{"formula": "amorphous Si3N4 with surface densities of 4.3 NH2 and 4.3 NH per nm²", "case": "MoCl5 adsorbed on a full inhibitor layer of octylphosphonic acid (bound by OctPO3H2 + NH2* → PC8H18O3* + NH3; 4.3 per nm²), 1.16 nm² cell", "xc": "rev-vdW-DF2//r2SCAN+rVV10", "remark": "not checked against measurements; one patch of a glass that a learned potential made; the slab has a lower form", "molecular adsorption energy, E(surface + molecule) − E(surface) − E(molecule) [eV]": -0.45}
{"formula": "amorphous SiO2 with 4.1 OH per nm²", "case": "W(CO)6 adsorbed, 1.45 nm² cell", "xc": "rev-vdW-DF2//r2SCAN+rVV10", "remark": "not checked against measurements; one patch of a glass that a learned potential made; the slab has a lower form", "molecular adsorption energy, E(surface + molecule) − E(surface) − E(molecule) [eV]": -0.64}